DFT results

SrTaNO2 (space group P4mm)
functional: HSE06 hybrid DFT
electron effective mass m*: 0.50 m_e

Zn2GeSiP4 (space group I-4)
functional: DFT (PBEsol)
formation energy: -0.27 eV atom⁻¹

Hf2PdSb3 (space group P-4m2)
functional: r²SCAN-L
volume: 22.3 Å^3/atom

PtPd5 (space group P-62m), on the lattice of PtAg5
functional: DFT (PBEsol)
DOS near E_F (about ±0.2 eV): 2.663 states/eV per atom

1T-PtTe2
functional: HSE12s
DOS near E_F (about ±0.2 eV): 0.316 states/eV per atom
mean Fermi speed: 5.165 10⁵ m/s

ordered HfS1.25Te0.75 (space group P3m1)
functional: r²SCAN+D3(BJ)
volume: 25.3 Å^3/atom

CaCuFeGe2 (space group I-4m2), (001) in-plane biaxial strain of -2.4%
functional: SevenNet-l3i5 (machine-learned potential)
remark: not the ground state
volume: 16.9 Å^3/atom

cubic Nb3Sn, -3% biaxial strain parallel to (110), zero out-of-plane strain
functional: HSE12s
remark: doubtful: the cells may differ in a second way, such as a distortion that only some of them made, so their differences needn't come from the stated change
DOS near E_F (about ±0.2 eV): 0.918 states/eV per atom

HfSiO4 (space group I4_1/amd), -0.5% uniaxial strain parallel to [001]
functional: HSE06 hybrid DFT
remark: doubtful: the k-points may have missed a band edge, or a crossing of bands
calculated minimum direct band gap: 7.668 eV

InSb (space group C2/m)
functional: OFR2
DOS near E_F (about ±0.2 eV): 0.526 states/eV per atom
mean Fermi speed: 11.32 10⁵ m/s

Ba3NiNb2O9 (space group P-3m1), -1.5% uniaxial strain along [11-20]
functional: DFT (PBEsol)
remark: doubtful
electron effective mass m*: 1.00 m_e

LuSbO4 (space group I4_1/amd)
functional: PET-MAD-S 1.6+D3(BJ) (machine-learned potential)
volume: 14.0 Å^3/atom

Rh4Sb4SeS3 (space group R3)
functional: GLLB-SC
harmonic mean of the directional hole effective masses: 0.361 m_e

α-CF4 (space group C2/c), at 0.5 GPa
functional: PBEsol+D3(BJ)
calculated minimum direct band gap: 11.37 eV

C6H2F4O2 (space group P2_1/c), (010) in-plane biaxial strain of +3%
functional: HSE06+D3(BJ)
calculated VBM–CBM gap: 4.32 eV

Nb3MoAl2B2 (space group P3m1)
functional: r2SCAN meta-GGA
DOS near E_F (about ±0.2 eV): 0.381 states/eV per atom